First-principles data

According to DD-PBE0 on HSE06 geometries, Si on C's site next to interstitial F in 4H-SiC in P63mc (4H polytype, charge 0, spin 1/2, on the hexagonal site of C, about Cs symmetry, nucleus: Si with 3 C at 1.87 to 1.88 Å and 1 Si at 2.18 Å, 2.18 Å from the atom with the most spin, mean of 2 alike) (remark: this charge is never the stable one; the isotropic part lacks core polarization) has an isotropic part of the ²⁹Si hyperfine tensor of -4.08 MHz and a silicon-29 dipolar hyperfine coupling constant (A∥ − A_iso)/2 of -2.92 MHz.